First-principles data

* Sn2Ge2S2TeSe in Pm: rev-vdW-DF2 ΔE_mix vs. Pmn21 SnGeSSe and Pmn21 SnGeSTe 4.466 meV per atom